DFT results

In-Ga-Zn oxide (amorphous, 2:1:3 metal atomic ratio), O atom (of a hydroxyl; neighbours Zn at 2.05 Å (which has 5 O), Zn at 2.09 Å (5 O), In at 2.27 Å (6 O); H at 1.014 Å; 1.01 Å from the defect) at interstitial H (charge -1; as a hydroxyl; nearest metals Zn at 2.2 Å, In at 2.4 Å, In at 2.6 Å, Zn at 2.7 Å and Zn at 2.8 Å) | LAK ΔSCF on r2SCAN geometries (remark: a learned potential made the glass; it may ionize in a larger cell; metals trap two of the electrons, and in HSE06 such forms are almost never as stable as charge +1; without the cell's charged background, about 0.2 eV higher per unit of positive charge) | O 1s binding energy relative to the average for oxygen in the defect-free film 0.93 eV
second intermediate in the aqueous cleavage of the Si-N bond of Si(OH)3-NHSi(OH)3 (a cluster model of silicon nitride) by HF2⁻ with NH4⁺, 3 further explicit waters, etchant at 1 mol/L, its parts already together, associative path; at this point: adduct | B3LYP-D4/C-PCM | Si-N bond distance (bond to the leaving group) 2.022 Å | silicon–fluorine distance in the new bond 1.691 Å | entering group–reaction centre–leaving group bond angle 176 °
Mo3Si (Pm-3n), P diffusing interstitially, p(P2) = 1 bar, dilute-solution approximation, compound formation neglected | RPBE + harmonic transition-state theory on rescaled r2SCAN geometries and vibrations (remark: not checked against measurements) | log10 permeability in atoms/(m·s) at 100 °C -43.2 | log10 permeability in atoms/(m·s) at 400 °C -16.2 | log10 permeability in atoms/(m·s) at 800 °C -3.6
IrSi (Pnma), vacancy-mediated Ta diffusion, at an Ir lattice site with a paired Ir vacancy, cell axes ordered b < a < c | PBEsol on r2SCAN geometries (remark: the same calculation in r2SCAN missed its lab check; an upper bound) | extrinsic diffusion activation energy (fixed vacancy concentration) 3.13 eV
an extra Re atom in amorphous W64B20N16, relaxed from the largest voids, mean over sites | RPBE on r2SCAN geometries (remark: the same calculation in r2SCAN missed its lab check; a learned potential made the glass; other atoms move most in some hops; single hops understate the barrier to diffusion) | lowest single-hop migration barrier 2.05 eV | saddle-point solution energy of the lowest-barrier hop vs. bulk Re 2.86 eV
Si2Cl6–TiSi2(131) adsorption system (Strukturbericht C54 substrate, Si/Ti termination, Miller indices in the a < b < c setting) | optB88-vdW//rev-vdW-DF2 (remark: the same calculation in rev-vdW-DF2 missed its lab check on binding energies) | free energy of adsorption with harmonic vibrational contributions at 200 °C and 10 Pa 0.03 eV | free energy of adsorption with harmonic vibrational contributions at 300 °C and 10 Pa 0.29 eV | free energy of adsorption with harmonic vibrational contributions at 400 °C and 10 Pa 0.55 eV
homogeneous gas reaction in which RuOF4 and Al(C2H5)3 swap ligands to yield RuO(C2H5)F3 and Al(C2H5)2F | PBE0-D3(BJ)//ωB97X-D3(BJ) (ωB97X-V for some structures) (remark: not checked against measurements) | Δ‡H at 298 K (singlet PES, referenced to separated reactants) -53.3 kJ mol⁻¹
intermediate in the aqueous cleavage of the Si-O bond of Si(OH)3-OH by water, no further explicit waters, etchant at 1 mol/L, associative path; at this point: adduct | ωB97M-V/SMD//B3LYP-D4 | Si-O WBO (bond to leaving group) 0.62 | IAO charge on the central Si atom 1.90 e | leaving O atom charge (IAO) -0.96 e
near-interface Si dangling bond (back bonds to two Si, one O) with S added, HfO2/SiO2 on Si(001), top interface SiO2/Si(001), no. 1, 0.6 Å on the Si side | HSE06 (remark: one site in one model; the passivant also bonds to other atoms) | net spin moment, q = +1 0.00 μ_B | nearest-neighbor distance of the S atom, to Si, charge state +1 2.184 Å | partial charge of the sulfur atom from intrinsic atomic orbitals, charge state +1 -0.28 e
In-Ga-Zn oxide (amorphous, 4:1:1 metal atomic ratio), Ga atom (bonded to 4 O; 3.93 Å from the defect) at an O vacancy (charge 0; the missing O was bonded to 2 In, 1 Ga and 1 Zn; nearest metals Zn at 1.7 Å, Ga at 2.0 Å, In at 2.4 Å, In at 2.6 Å and Ga at 3.2 Å) | LAK on r2SCAN geometries (remark: such values missed their lab check; a learned potential made the glass) | gallium-71 quadrupolar coupling C_Q 27.9 MHz
decomposition of Al(CH3)2Cl* to Al(CH3)Cl* + CH3* on CO-covered Al/Ni-terminated NiAl(110) at 8.5 CO/nm², periodic surface cell of 0.94 square nanometres | rev-vdW-DF2 (remark: this method missed its lab check on clean surfaces' barriers; the barrier may be too high, as the path starts above the reactants' lowest state) | activation energy (E_a) relative to the adsorbed reactant state 0.75 eV
Si(111)-(2×2) with adatoms and rest atoms, originally bare, with an adsorbed HF density of 7.8 nm⁻², in-plane supercell area: 1.53 nm2 | HSE06//r2SCAN+rVV10 (remark: a rebuilt layer, which a real surface needn't reach; r2SCAN+rVV10 missed its lab check on level shifts) | surface-modification-induced change in vacuum level relative to the electrostatic potential at the slab center 1.11 eV
Si0.75Ge0.25(001)/SiO2 interface with Si0.75Ge0.25 pseudomorphically strained to Si, Si dangling bond (backed by two Si and one Ge, a model of the Pb1 centre) with added H near the interface, d_int = 1.0 Å (in Si0.75Ge0.25, from interface #1) | r²SCAN (remark: one site in one model; this method missed its lab check) | Si–H bond length in charge state 0 1.474 Å | silicon–hydrogen harmonic stretching wavenumber, charge state 0 2287 cm^-1 | anharmonic ν(Si-H), q = 0 2226 cm^-1 | harmonic Si–D stretching frequency, charge state 0 1646 cm^-1 | ν_anh(Si-D), charge 0 1614 cm^-1
zinc blende ZnO with Na on 4.17% of the cation sites and In on 4.17% of the cation sites, stress-free, one quasi-random Zn44Na2In2O48 cell | r²SCAN (remark: not checked against measurements) | a-axis lattice parameter 4.588 Å
amorphous In-Ga-O with In:Ga = 1:2, Ga atom (neighbours O at 1.80, 1.92 and 1.92 Å; H at 1.55 Å; nearest metal Ga at 2.85 Å; 1.55 Å from the defect) at an O vacancy holding one H (charge -1; as H on metal; the missing O was bonded to 2 In and 1 Ga; nearest metals In at 1.9 Å, In at 1.9 Å, Ga at 1.9 Å, In at 3.3 Å and Ga at 3.5 Å) | HSE06 on r2SCAN geometries (remark: such values missed their lab check; a learned potential made the glass; metals trap two of the electrons, and in HSE06 such forms are almost never as stable as charge +1) | gallium-71 quadrupolar coupling C_Q 33.4 MHz | quadrupolar asymmetry parameter η_Q 0.70
HfO2/GaAs(110) interface with a nearby oxygen vacancy, 0.8 Å into the amorphous HfO2 from interface 1, the upper (110) face of GaAs against HfO2, at a site bonded to 1 Ga + 2 Hf | HSE06 (remark: one site in one model; this method missed its lab check) | A_iso(69Ga) of the atom with the highest spin population, q = +1 317.7 MHz
zinc-blende CdTe, S dopant on a Te site | DD-RSH-CAM | only stable charge state q 0.00 e
reaction PH* → H* + P* on Al/Cu-terminated θ-CuAl2(101) | optB88-vdW//rev-vdW-DF2 (remark: not checked against measurements) | reaction energy at infinite separation of the adsorbed species -0.23 eV
interstitial H in amorphous SnO2, 156-atom sample no. 3 | HSE06 + transition-state theory with r2SCAN prefactors (remark: a learned potential made the glass; the activation energy is too high, to judge by measurements on In-Ga-Zn oxides) | base-10 logarithm of the defect diffusivity in cm²/s at 100 °C in the +1 charge state -17.4 | base-10 logarithm of the defect diffusivity in cm²/s at 200 °C in the +1 charge state -14.3 | base-10 logarithm of the defect diffusivity in cm²/s at 300 °C in the +1 charge state -12.2 | base-10 logarithm of the defect diffusivity in cm²/s at 400 °C in the +1 charge state -10.8
rearranged amorphous Al2O3 with F, recoil ejection of AlF from the surface, COM kick to AlF along the outward normal, 3 Al-O bonds to slab, group's Al at depth 1.40 Å from topmost atom, A_cell = 1.11 nm², T = 0 K | r²SCAN (remark: a learned potential made the glass) | mean d_Al-O to the surface prior to the kick 1.79 Å | Al-F bond distance internal to the group, pre-kick 1.65 Å | sum of Bader charges over the group's atoms prior to recoil 1.63 e | Bader charge on the kicked Al atom before the kick 2.48 e | average Bader charge on the bonded O neighbours prior to recoil -1.64 e
reconstructed β-Si3N4(0001) without any termination, one impact of a neutral 50 eV Ar atom, incident 30° off normal, on a line 0.99 Å from N 1.7 Å below the top and 1.98 Å from Si 1.9 Å below the top, slab at 0 K | r2SCAN molecular dynamics (remark: not checked against measurements; one trajectory, not a mean) | residual broken-bond count in the slab 0.00
reaction Zr(CH3O)* + H* → Zr* + CH3OH* on Al-terminated D023-ZrAl3(110) | optB88-vdW//rev-vdW-DF2 (remark: this method puts whole depositions too far uphill) | reaction energy at infinite separation of the adsorbed species 1.85 eV
single interstitial Ru atom in a-W50Si20N30, starting positions at the largest voids, after relaxation, mean over sites | r²SCAN (remark: this method missed its lab check; a learned potential made the glass; an estimate, as the glass settled further at some sites; single hops understate the barrier to diffusion) | saddle-point solution energy of the lowest-barrier hop vs. bulk Ru 1.75 eV
Cu_2 on hydroxylated m-HfO2(-111) (2.3 terminal and 2.3 bridging OH groups per nm²), lowest-energy isomer identified, without surface reaction | GGA-PBEsol (remark: the same calculation in r2SCAN+rVV10 missed its lab check) | E_b/n relative to isolated adatoms (positive = attractive) 1.02 eV | binding energy of one atom to the rest of the adsorbed cluster, relative to an isolated adatom (positive if bound) 2.05 eV
anatase TiO2 with 4 Sb for Ti and 1 Ti vacancy in 16 formula units, lowest arrangement found, stress-free, space group P1, the ideal anatase cell's axes a ≤ b | LDA (remark: not checked against measurements) | cell length a 3.784 Å | b 3.807 Å | lattice constant c 9.579 Å | cell volume divided by the number of formula units 34.50 Å³ | largest departure of a unit-cell angle from 90° 0.2 °
one F atom replacing one O atom in amorphous In-Ga oxide (In:Ga atomic ratio 2:1), on the site of a host O formerly bound to In (2.08 Å), In (2.14 Å), In (2.15 Å) and In (2.40 Å) | HSE06 (relaxed in HSE06) (remark: a learned potential made the glass; not checked against measurements; one site in one model) | Fermi level, counted upwards from the conduction band minimum, at which the ion takes two electrons and parts into a neutral O vacancy and a distant ion (charge +1) 0.95 eV
AlN(10-10), with one F on each top Al and one H on each top N, recoil ejection of AlF from the surface, kick along the outward normal to the group AlF as a whole, which has 3 Al-N bonds to the surface and whose Al lies 1.56 Å below the highest atom, 0.93 nm² cell at 0 K, one trajectory after a recoil of 14.74 eV | r2SCAN molecular dynamics | displacement of the most displaced slab atom as the departing AlF clears the surface 1.07 Å
S vacancy near the interface of amorphous Al2O3 on monolayer MoS2, 1.5 Å into the monolayer MoS2 from interface 1, at a site bonded to 3 Mo, Fermi level at the VBM of monolayer MoS2, against orthorhombic S8 | HISS (remark: one site in one model; not checked against measurements) | defect formation energy in charge state +1 3.11 eV | defect formation energy in charge state 0 3.18 eV | defect formation energy in charge state -2 6.29 eV
AlI3* dissociation to AlI2* and I* on the Al/Ir-terminated IrAl(110) surface at a preadsorbed F coverage of 9.8 nm⁻², periodic surface cell of 1.02 square nanometres | optB88-vdW//rev-vdW-DF2 (remark: the same calculation in rev-vdW-DF2 missed its lab check on clean surfaces' barriers; the layer has a lower arrangement that the search missed; the barrier may be too high, as the path starts above the reactants' lowest state; the saddle has no imaginary mode on a rigid slab; the surface itself rearranges; the layer rearranges into a higher form than its reference, and a lower one may exist; the search may have missed a lower arrangement of the layer; may include a further rebuilding of the surface) | E_a,app (from the gas-phase reactant) -2.89 eV
(010) β-Ga2O3 hydroxylated to 5.8 bridging and 5.8 terminal OH/nm², N atom (in C6H18N3Ti; bonded to 2 C and Ti, and to Ga of the surface) of the adsorbed product of the step O-H* + Ti(NMe2)4 → O-Ti(NMe2)3* + HNMe2, areal coverage of 0.73 per square nanometer | r2SCAN ΔSCF on r2SCAN+rVV10 geometries (remark: not checked against measurements; the product may have lower forms) | ΔBE(N 1s) vs. N bonded to 2 C and Ti in Ti(NMe2)4(g) -0.02 eV | initial-state part of the N 1s shift (relative to N bonded to 2 C and Ti in gaseous Ti(NMe2)4) 0.94 eV | final-state (screening) part of the N 1s shift (relative to N bonded to 2 C and Ti in gaseous Ti(NMe2)4) -0.96 eV
zinc-blende InAs, Al at an interstitial site, charge state +3, free-carrier scattering neglected, defect concentration 1 × 10²⁰ cm⁻³ | r2SCAN + T-matrix and Boltzmann transport (remark: this method missed its lab check on dopants that give free carriers; the defect's scattering is probably a little low; the host's gap nearly or wholly closes in this functional) | average rate of phonon scattering by defects at 0.5 THz from bond-stiffness changes alone 0.033 ns⁻¹ | average rate of phonon scattering by defects at 1 THz from bond-stiffness changes alone 3.3 ns⁻¹ | average rate of phonon scattering by defects at 1.5 THz from bond-stiffness changes alone 77 ns⁻¹ | average rate of phonon scattering by defects at 2 THz from bond-stiffness changes alone 62 ns⁻¹
clean h-La2O3(0001) surface, C atom (in C5H7O2; bonded to H and 2 C) of reacted acetylacetone (enol) (split into C5H7O2 (on La) and H (on O)), areal coverage of 0.83 per square nanometer | r2SCAN+rVV10 (remark: other products may be lower) | bond distance R(C–H) 1.08 Å | bond length d(C-C) 1.41 Å | vertical distance above the highest heavy atom of the adsorbate-free surface 2.6 Å